formula	system	method	remark	result
monoclinic Ga2O3	H_i–C_O center, oxygen site having 3 gallium neighbours, mean distance 1.91 Å, excess of spin-up over spin-down worth 0 μB at charge +1 and 1 μB at charge 0, charge +1 relaxed to a metastable form	HISS	a lower electronic state was found; one charge is never the lowest (negative U); one vibration describes it poorly; such values missed their lab check	Huang Rhys factor (charge +1, from the geometry of charge 0) 34; effective phonon energy (charge +1, along the +1/0 configuration coordinate) 83 meV; effective phonon energy (charge 0, along the +1/0 configuration coordinate) 61 meV
free-standing (001) slab of tetragonal (P42/nmc) HfO2 with 6 cation layers	Miller indices referred to a 3.6 × 3.6 × 5.2 Å cell, 1 NH3 adsorbed per 25 Å² surface cell on each side	LDA on r²SCAN+rVV10 geometries	not checked against measurements; the film left that phase as it relaxed, and what it became depends on the search; the bare film is only metastable	energy change from the bare film (per NH3 taken up, negative if favorable) -2.095 eV
one Rh adatom at the A step of Pt(111), the step with a square microfacet	-	transition-state theory on PBEsol	the same calculation in r2SCAN+rVV10 missed its lab check on barriers; functionals disagree on its spin; the prefactor is assumed, and may be tenfold off	rate per path of descending the step by exchange (25 °C) 6.2e+08 s⁻¹; rate per path of descending the step by exchange (100 °C) 3.3e+09 s⁻¹; rate per path of descending the step by exchange (250 °C) 2.2e+10 s⁻¹; rate per path of descending the step by exchange (400 °C) 6.3e+10 s⁻¹
O vacancy near the nitrided SiO2/Si(001) interface	0.9 Å into the Si from interface 1, Si coordination 2	TASK	one site in one model; one charge is only metastable; the same calculation in HSE06 missed its lab check	transition level above valence band of Si (0/-1) 2.96 eV; transition level above valence band of Si (0/-2) 2.18 eV; transition level above valence band of Si (-1/-2) 1.41 eV